Crystal & Case & Functional & Remark & Share of the conduction band edge on Mg [%] & Spin splitting of the conduction band edge (minority minus majority) [eV] \\
\hline
bulk GaN (P63mc) in which magnesium occupies 6.25% of the gallium positions (impurity density 2.7×10²¹ cm⁻³) & periodic array of neutral dopants, at the undoped r2SCAN lattice, no spin-orbit coupling & TASK on r2SCAN geometries & not checked against measurements & 0.3 & 0.013 \\